[spin-polarised G₀W₀@HSE06] Mn3O4 (I41/amd), start: HSE06: separation between the conduction band edge and the lowest unoccupied d level in G₀W₀ starting from HSE06 = 0.00 eV
[spin-polarised G₀W₀@HSE06] FeO (Immm), start: HSE06: separation between the conduction band edge and the lowest unoccupied d level in G₀W₀ starting from HSE06 = 1.10 eV
[spin-polarised G₀W₀@HSE06] Fe3LiO4 (P-1), start: HSE06: separation between the conduction band edge and the lowest unoccupied d level in G₀W₀ starting from HSE06 = 0.00 eV
[spin-polarised G₀W₀@HSE06] CoNiF6 (R-3), start: HSE06: separation between the conduction band edge and the lowest unoccupied d level in G₀W₀ starting from HSE06 = 0.00 eV
[spin-polarised G₀W₀@HSE06] rutile-type MnF2: separation between the conduction band edge and the lowest unoccupied d level in G₀W₀ starting from HSE06 = 2.71 eV
[spin-polarised G₀W₀@HSE06] VCrO3 (R3c), start: HSE06: separation between the conduction band edge and the lowest unoccupied d level in G₀W₀ starting from HSE06 = 0.00 eV
[spin-polarised G₀W₀@HSE06] rutile FeF2 (P42/mnm), start: HSE06: separation between the conduction band edge and the lowest unoccupied d level in G₀W₀ starting from HSE06 = 1.73 eV
[spin-polarised G₀W₀@HSE06] RbLiMnO2 (I-4m2), start: HSE06: separation between the conduction band edge and the lowest unoccupied d level in G₀W₀ starting from HSE06 = 1.96 eV
[spin-polarised G₀W₀@HSE06] CrMgF6 (R-3): separation between the conduction band edge and the lowest unoccupied d level in G₀W₀ starting from HSE06 = 0.00 eV
[spin-polarised G₀W₀@HSE06] cubic CoO (Fm-3m), start: HSE06: separation between the conduction band edge and the lowest unoccupied d level in G₀W₀ starting from HSE06 = 0.70 eV
[spin-polarised G₀W₀@HSE06] gamma-MnO2 (C2/m), start: HSE06: separation between the conduction band edge and the lowest unoccupied d level in G₀W₀ starting from HSE06 = 0.00 eV
[spin-polarised G₀W₀@HSE06] CrInO3 (R-3), start: HSE06: separation between the conduction band edge and the lowest unoccupied d level in G₀W₀ starting from HSE06 = 0.68 eV
[spin-polarised G₀W₀@HSE06] VSbO4 (I41md): separation between the conduction band edge and the lowest unoccupied d level in G₀W₀ starting from HSE06 = 1.02 eV
[spin-polarised G₀W₀@HSE06] CoF2 (Fm-3m): separation between the conduction band edge and the lowest unoccupied d level in G₀W₀ starting from HSE06 = 1.22 eV
[spin-polarised G₀W₀@HSE06] KCrSe2 (R-3m), start: HSE06: separation between the conduction band edge and the lowest unoccupied d level in G₀W₀ starting from HSE06 = 0.00 eV
[spin-polarised G₀W₀@HSE06] LiFe2F6 (C2), start: HSE06: separation between the conduction band edge and the lowest unoccupied d level in G₀W₀ starting from HSE06 = 0.00 eV
[spin-polarised G₀W₀@HSE06] wurtzite MnO (P63mc), start: HSE06: separation between the conduction band edge and the lowest unoccupied d level in G₀W₀ starting from HSE06 = 3.49 eV
[spin-polarised G₀W₀@HSE06] HfMnLi2F8 (I-4): separation between the conduction band edge and the lowest unoccupied d level in G₀W₀ starting from HSE06 = 0.00 eV
[spin-polarised G₀W₀@HSE06] post-perovskite Fe2O3 (Cmcm): separation between the conduction band edge and the lowest unoccupied d level in G₀W₀ starting from HSE06 = 0.00 eV
[spin-polarised G₀W₀@HSE06] FeCu2Na3O6 (C2/m): separation between the conduction band edge and the lowest unoccupied d level in G₀W₀ starting from HSE06 = 0.00 eV
[spin-polarised G₀W₀@HSE06] orthorhombic VCrO4 (Cmcm): separation between the conduction band edge and the lowest unoccupied d level in G₀W₀ starting from HSE06 = 0.00 eV
[spin-polarised G₀W₀@HSE06] NiKF2 (P4/mmm), start: HSE06: separation between the conduction band edge and the lowest unoccupied d level in G₀W₀ starting from HSE06 = 0.00 eV
[spin-polarised G₀W₀@HSE06] Mn3CoLi2O8 (R-3m): separation between the conduction band edge and the lowest unoccupied d level in G₀W₀ starting from HSE06 = 0.00 eV
[spin-polarised G₀W₀@HSE06] CdMnO2 (I-42d), start: HSE06: separation between the conduction band edge and the lowest unoccupied d level in G₀W₀ starting from HSE06 = 5.52 eV
[spin-polarised G₀W₀@HSE06] CrO(OH) (Pmn21), start: HSE06: separation between the conduction band edge and the lowest unoccupied d level in G₀W₀ starting from HSE06 = 0.00 eV
[spin-polarised G₀W₀@HSE06] CrFe2O4 (Imma), start: HSE06: separation between the conduction band edge and the lowest unoccupied d level in G₀W₀ starting from HSE06 = 0.00 eV
[spin-polarised G₀W₀@HSE06] LiCo2O4 (P2/m): separation between the conduction band edge and the lowest unoccupied d level in G₀W₀ starting from HSE06 = 0.00 eV
[spin-polarised G₀W₀@HSE06] Mn2La2O3S2 (I4/mmm), start: HSE06: separation between the conduction band edge and the lowest unoccupied d level in G₀W₀ starting from HSE06 = 0.00 eV